According to DFT (LDA), Cs₅AuSOSe (P4mm) has an electron band mass of 0.40 m_e.